{"compound": "rutile GeO₂", "space_group": "#136", "system": "(001) slab, 5.8 Å thick film", "method": "PBE+rVV10L", "ionization potential [eV]": 8.18}
{"compound": "C15 HfZn₂", "space_group": "#227", "system": "neutral boron interstitial, supercell of 24 atoms, under zinc-rich conditions", "method": "DFT (LDA)", "remark": "doubtful: it includes the strain energy of another functional's geometry", "defect formation energy [eV]": 0.98}
{"compound": "vanadium cobalt silicide (VCoSi)", "space_group": "#62", "system": "(100) slab, 5.9 Å thick film", "method": "BLYP", "remark": "doubtful: it includes the strain energy of another functional's geometry", "surface energy [J/m²]": 2.36}
{"compound": "α-MoO₃", "space_group": "#62", "method": "rev-vdW-DF2", "hole mass (harmonic mean over directions) [m_e]": 1.665}
{"compound": "WMoSe3Te", "space_group": "P3m1", "system": "neutral Se vacancy (site 6 of 6), 36-atom cell, from the pure elements", "method": "vdW-DF", "remark": "doubtful: it includes the strain energy of another functional's geometry", "defect formation energy [eV]": 2.57}
{"compound": "CsBe2BO3F2", "space_group": "R32", "system": "N substituting for O, 1 in 12", "method": "DFT-PBEsol", "net spin moment of the cell [μB]": 1, "largest spin moment on one atom [μB]": 0.398}
{"compound": "Al₂InN₆Sc₂Y", "space_group": "#1", "system": "neutral yttrium antisite on the scandium site (site 2 of 2), vs. pure elements, 36 atoms/cell", "method": "DFT-PBEsol", "remark": "doubtful: it includes the strain energy of another functional's geometry", "defect formation energy [eV]": 0.28}
{"compound": "titanium tantalum silicide (TiTaSi₂)", "space_group": "#187", "method": "r2SCAN+D3(BJ)", "density of states within about 0.4 eV of the Fermi level [states/eV per atom]": 0.457}
{"compound": "ordered Ga₀.₂₅Al₀.₇₅P₀.₇₅As₀.₂₅", "space_group": "#160", "method": "DFT (LDA)", "lattice constant a [Å]": 3.876, "lattice constant c [Å]": 37.99}
{"compound": "ordered Ge₀.₂₅Si₀.₇₅", "space_group": "#12", "system": "(001) slab, 13.4 Å slab, dangling bonds saturated with H", "method": "DFT-PBE", "distance between the film's outermost nuclei other than H [Å]": 12.07, "shortest distance between two atoms other than H [Å]": 2.372}
{"compound": "gallium aluminum arsenide (GaAl₆As₇)", "space_group": "#8", "system": "neutral arsenic vacancy (site 6 of 7), supercell of 42 atoms", "method": "DFT-PBE", "mean outward shift of the defect site's first shell of neighbours [Å]": -0.277, "largest shift of a host atom [Å]": 0.463}
{"compound": "ordered Cs₀.₅Rb₀.₅BaI₃", "space_group": "#31", "method": "DFT-PBEsol", "energy of formation [eV per atom]": -1.90}
{"compound": "ordered ZrSnS₂Te₀.₅Se₁.₅", "system": "ultrathin sheet", "method": "DFT-PBEsol", "remark": "doubtful", "work function [eV]": 5.76}
{"compound": "SbSeI", "space_group": "Pnma", "system": "neutral I vacancy, 24-atom cell, from the pure elements", "method": "PET-OMat-S+D3(BJ) (machine-learned potential)", "defect formation energy [eV]": 2.02}
{"compound": "ordered Cd₀.₂Hg₀.₂Zn₀.₆S", "space_group": "#160", "method": "DFT-PBEsol", "volume [Å³ per atom]": 21.4}
{"compound": "lithium silver chloride (LiAgCl₂)", "space_group": "#160", "system": "substitutional tellurium impurity at the chlorine site (next to 1 Ag and 3 Li), 1/14 substitution", "method": "r2SCAN+rVV10", "net spin moment of the cell [μB]": 1, "largest spin moment on one atom [μB]": 0.380}